tetragonal Zn5Cu4Rh (110) surface (P4/mmm), 4.2 Å thick film; rev-vdW-DF2 (remark: doubtful); DOS within ~0.2 eV of EF: 0.442 states/eV per atom
Co4Ni (Immm), (010) surface, 3.5 Å film; HSE12s (remark: doubtful: the cells may be in different spin or electronic states, so their differences needn't come from the stated change); DOS within ~0.2 eV of EF: 0.176 states/eV per atom; spin polarization near the Fermi level: 26.78 %; largest local spin magnetic moment μ_spin: 2.398 μ_B